Crystal & Symmetry & System & Theory & Density of states within about 0.2 eV of the Fermi level [states/eV per atom] \\
\hline
SnNiAuIn & C2/m, No. 12 & (010) slab, film thickness 8.3 Å & r2SCAN+rVV10 & 0.546 \\